r²SCAN predicts that SrBa2B18 (P4/mmm) has a states at the Fermi level of 0.010 per eV per atom.

r²SCAN gives TmNi4Cd (F-43m) a states at the Fermi level of 0.66 per eV per atom.